Simulation summary

gaseous HfF2(NH2) (name: amidodifluorohafnium) was studied in ωB97M-V without VV10//ωB97X-D3(BJ) (remark: not checked against measurements), where its mean static electronic polarizability equals 8.63 Å³.

gaseous BrF2 (name: bromine difluoride) was studied in ωB97M-V without VV10//ωB97X-D3(BJ) (remark: not checked against measurements), where its mean static electronic polarizability equals 4.53 Å³.

Within ωB97M-V without VV10//ωB97X-D3(BJ), gaseous GeCl2I (name: dichloroiodogermyl radical) (remark: not checked against measurements) is found to have a mean static electronic polarizability of 14.6 Å³.

gaseous ZrCl3(OMe) (name: trichloro(methoxo)zirconium) was studied in ωB97M-V without VV10//ωB97X-D3(BJ) (remark: not checked against measurements), where its mean static electronic polarizability equals 15.0 Å³.

Within ωB97M-V without VV10//ωB97X-D3(BJ), gaseous SnCl3(OH) (name: trichloro(hydroxo)tin) (remark: not checked against measurements) is found to have a mean static electronic polarizability of 12.3 Å³.

Within ωB97M-V without VV10//ωB97X-D3(BJ), gaseous SiCl3(NHtBu) (name: (tert-butylamino)trichlorosilane) (remark: not checked against measurements) is found to have a mean static electronic polarizability of 18.0 Å³.

gaseous AlCl(OSiMe3) (name: chloro(trimethylsiloxo)aluminium) was studied in ωB97M-V without VV10//ωB97X-D3(BJ) (remark: not checked against measurements), where its mean static electronic polarizability equals 16.3 Å³.

Within ωB97M-V without VV10//ωB97X-D3(BJ), gaseous Ti(NMe2)2(OH) (name: bis(dimethylamido)(hydroxo)titanium) (remark: not checked against measurements) is found to have a mean static electronic polarizability of 17.3 Å³.

Within ωB97M-V without VV10//ωB97X-D3(BJ), gaseous MoH2F (name: fluorodihydridomolybdenum) (remark: not checked against measurements) is found to have a mean static electronic polarizability of 6.89 Å³.

Within ωB97M-V without VV10//ωB97X-D3(BJ), gaseous TeOF3 (name: trifluorooxotellurium) (remark: not checked against measurements) is found to have a mean static electronic polarizability of 6.20 Å³.

gaseous AsO2(OH) (name: hydroxodioxoarsenic) was studied in ωB97M-V without VV10//ωB97X-D3(BJ) (remark: not checked against measurements), where its mean static electronic polarizability equals 5.68 Å³.

gaseous SiH(NHtBu)2 (name: bis(tert-butylamido)hydridosilicon) was studied in ωB97M-V without VV10//ωB97X-D3(BJ) (remark: not checked against measurements), where its mean static electronic polarizability equals 22.4 Å³.

Within ωB97M-V without VV10//ωB97X-D3(BJ), gaseous Ti(MeCp)I3 (name: triiodo(methylcyclopentadienyl)titanium) (remark: not checked against measurements) is found to have a mean static electronic polarizability of 31.0 Å³.

gaseous RhCl2 (name: rhodium dichloride) was studied in ωB97M-V without VV10//ωB97X-D3(BJ) (remark: not checked against measurements), where its mean static electronic polarizability equals 9.97 Å³.

Within ωB97M-V without VV10//ωB97X-D3(BJ), gaseous IrCl(CO)3 (name: tricarbonylchloroiridium) (remark: not checked against measurements) is found to have a mean static electronic polarizability of 14.4 Å³.

gaseous MoI2 (name: molybdenum diiodide) was studied in ωB97M-V without VV10//ωB97X-D3(BJ) (remark: not checked against measurements), where its mean static electronic polarizability equals 17.7 Å³.

Within ωB97M-V without VV10//ωB97X-D3(BJ), gaseous Ru(NH3) (name: ammineruthenium) (remark: not checked against measurements; a ground state's spin is unsure) is found to have a mean static electronic polarizability of 16.2 Å³.

gaseous Rh(C5Me5)(CO) (name: carbonyl(pentamethylcyclopentadienyl)rhodium) was studied in ωB97M-V without VV10//ωB97X-D3(BJ) (remark: not checked against measurements; a ground state's spin is unsure), where its mean static electronic polarizability equals 24.8 Å³.

Within ωB97M-V without VV10//ωB97X-D3(BJ), gaseous BMe2(NSi2H6) (name: (disilylamino)dimethylborane) (remark: not checked against measurements) is found to have a mean static electronic polarizability of 14.7 Å³.

Within ωB97M-V without VV10//ωB97X-D3(BJ), gaseous InBr3 (name: indium tribromide) (remark: not checked against measurements) is found to have a mean static electronic polarizability of 15.2 Å³.

Within ωB97M-V without VV10//ωB97X-D3(BJ), gaseous HfCpCl2 (name: dichloro(cyclopentadienyl)hafnium) (remark: not checked against measurements) is found to have a mean static electronic polarizability of 17.7 Å³.

Within ωB97M-V without VV10//ωB97X-D3(BJ), gaseous IrCp(C4H6) (name: (butadiene)(cyclopentadienyl)iridium) (remark: not checked against measurements) is found to have a mean static electronic polarizability of 19.5 Å³.

Within ωB97M-V without VV10//ωB97X-D3(BJ), gaseous SiH2(NMe2) (name: (dimethylamido)dihydridosilicon) (remark: not checked against measurements) is found to have a mean static electronic polarizability of 10.7 Å³.

Within ωB97M-V without VV10//ωB97X-D3(BJ), gaseous Sn(NH2) (name: amidotin) (remark: not checked against measurements) is found to have a mean static electronic polarizability of 9.18 Å³.